First-principles data

Mn8Cr [I4/mmm]
functional: PET-OMat-S (machine-learned potential)
ΔHf: 0.1 eV/atom